First-principles data

The (Bi_{Si}–H_{i}) defect complex in Si (charge 0, C3v symmetry, atom: the defect's H, with 1 Si as neighbours) was studied in r2SCAN, where its highest single-atom vibrational wavenumber with all other atoms frozen equals 1811 cm-1, its Einstein wavenumber along the intermediate principal axis (all other atoms fixed) equals 794 cm-1 and its Einstein-oscillator wavenumber ν̃_E for one atom vibrating along its axis of smallest force constant in an otherwise rigid lattice equals 792 cm-1.
Within r2SCAN, the (N_{O}–H_{i}) defect complex in monoclinic HfO2 (charge 0, at a 3-fold site of O, C1 symmetry, atom: the defect's N, with 1 H, 3 Hf and 2 O as neighbours) is found to have a highest single-atom vibrational wavenumber with all other atoms frozen of 904 cm-1, an Einstein wavenumber along the intermediate principal axis (all other atoms fixed) of 737 cm-1 and an Einstein-oscillator wavenumber ν̃_E for one atom vibrating along its axis of smallest force constant in an otherwise rigid lattice of 544 cm-1.
The (C_{O}–Si_{Al}) defect complex in α-Al2O3 (charge -1, C1 symmetry, atom: the defect's Si, with 1 C and 5 O as neighbours) was studied in r2SCAN, where its highest single-atom vibrational wavenumber with all other atoms frozen equals 605 cm-1, its Einstein wavenumber along the intermediate principal axis (all other atoms fixed) equals 441 cm-1 and its Einstein-oscillator wavenumber ν̃_E for one atom vibrating along its axis of smallest force constant in an otherwise rigid lattice equals 382 cm-1.
The (O_{C}–O_{i}) defect complex in 4H-CSi (4H polytype, charge +2, Cs symmetry, atom: the defect's O nearest to Si, with 3 Si and 1 O as neighbours) was studied in r2SCAN, where its highest single-atom vibrational wavenumber with all other atoms frozen equals 611 cm-1, its Einstein wavenumber along the intermediate principal axis (all other atoms fixed) equals 570 cm-1 and its Einstein-oscillator wavenumber ν̃_E for one atom vibrating along its axis of smallest force constant in an otherwise rigid lattice equals 378 cm-1.
The (O_{N}–Si_{N}) defect complex in β-N4Si3 (P63/m) (charge -1, C1 symmetry, atom: the defect's O, with 2 Si as neighbours) was studied in HSE06 at r²SCAN's lattice, where its highest single-atom vibrational wavenumber with all other atoms frozen equals 978 cm-1.
The (Hf_{Si}–P_{Si}) defect complex in alpha-quartz O2Si (P3221) (charge +1, C1 symmetry, atom: the defect's P, with 4 O as neighbours) was studied in r2SCAN, where its highest single-atom vibrational wavenumber with all other atoms frozen equals 792 cm-1, its Einstein wavenumber along the intermediate principal axis (all other atoms fixed) equals 753 cm-1 and its Einstein-oscillator wavenumber ν̃_E for one atom vibrating along its axis of smallest force constant in an otherwise rigid lattice equals 743 cm-1.